Computed values

Task: estimate the r²SCAN+rVV10 result for the band of the bend of OH bonded to Si (the highest in wavenumber of 3 such; one mode per cell) at the reacting site before the step O-H* + SiMe3Cl → O-SiMe3* + HCl on SiO2 (amorphous, surface OH: 4.1 nm⁻²) (1.5 nm² cell) (remark: one small patch, and a learned potential made the glass).
Answer: relative weight of the specified vibration in the band 76 %

Q: What does r²SCAN+rVV10 give for the band of the twist of SiH2 bonded to two Si (mixed with the rock of SiH3 bonded to Si; one mode per cell) at the reacting site after the step Si2H6(g) → Si2H5* + H* (at an adatom and the nearest rest atom (bare Si and bare Si)) on clean Si(111)-2×2 with adatoms (1.5 nm² cell) (remark: the product may have lower forms)?
A: The relative weight of the specified vibration in the band is 62 %.

Q: What does r²SCAN+rVV10 give for the band of the antisymmetric Si-N stretch of NH bonded to two Si (one mode per cell) at the reacting site before the step N-H* + MoCl5 → N-MoCl4* + HCl on β-Si3N4(0001) with 6.0 NH2 and 6.0 NH per nm² (1.5 nm² cell) (remark: less sure, as it couples to atoms that were held)?
A: The relative weight of the specified vibration in the band is 62 %.